Calculated properties

According to r²SCAN, an O atom (neighbours Zn at 1.96 Å (which has 4 O), Zn at 1.98 Å (4 O), In at 2.05 Å (4 O); 2.93 Å from the defect) at an O vacancy (charge +2; the missing O was bonded to 1 In and 2 Zn; nearest metals Zn at 1.9 Å, Zn at 2.3 Å, In at 2.4 Å, Zn at 3.3 Å and In at 3.3 Å) in a-InGaZnO4 (cooling rate 270 K/ps) (remark: not checked against measurements; a learned potential made the glass; without the cell's charged background, about 0.2 eV higher per unit of positive charge; with the core hole its sign may differ) has an initial-state O 1s binding-energy shift (relative to its element's mean in the defect-free film) of 0.16 eV and an initial-state O 1s binding-energy shift (relative to the same atom without the defect) of 0.40 eV.